With DFT (r2SCAN), we obtain for interstitial F at the coincidence interface of C54 TiSi2(001) with N-terminated wurtzite AlN(000-1) (one solute atom per 0.79 nm², matched at 4:9 surface cells, rotated by 0.1°, AlN strained by 2.5% and 1.9%, with a the shortest axis and c the longest) (remark: not checked against measurements; an idealized interface, with no sites tried inside the AlN) a most negative segregation energy from an interstitial site in bulk TiSi2 (negative if segregation is favoured) of -3.57 eV.
With RPBE+D4, we obtain for interstitial B at the coincidence interface of C54 TiSi2(001) with two sheets of graphene (one solute atom per 0.59 nm², matched at 1:4 surface cells, rotated by 0.1°, graphene strained by -2.8% and -3.4%, with a the shortest axis and c the longest) (remark: not checked against measurements; an idealized interface, with no sites tried inside the graphene) a most negative segregation energy from an interstitial site in bulk TiSi2 (negative if segregation is favoured) of -0.07 eV.